First-principles data

amorphous InGaZnO4, Ga atom (bonded to 4 O; 3.67 Å from the defect) at an O vacancy holding one H (charge -1; as H on metal; the missing O was bonded to 1 In, 1 Ga and 1 Zn; nearest metals In at 1.6 Å, Ga at 1.7 Å, Zn at 2.5 Å, Zn at 2.7 Å and Ga at 3.7 Å) by LAK on r2SCAN geometries (remark: such values missed their lab check; a learned potential made the glass; metals trap two of the electrons, and in HSE06 such forms are almost never as stable as charge +1) => quadrupole coupling C_Q of ⁷¹Ga -13.2 MHz